Computed values

ωB97M-V//r2SCAN+rVV10 predicts that tricarbonyl(trimethylenemethane)ruthenium adsorbed on a full inhibitor layer of CF3COOH (bound by CF3COOH + OH* → C2O2F3* + H2O; 3.4 per nm²), less one molecule per cell, on amorphous SiO2 with 4.1 OH per nm² (1.45 nm² cell) (remark: not checked against measurements; one patch of a glass that a learned potential made; the slab has a lower form) has a molecular adsorption energy (negative if bound) of -0.67 eV.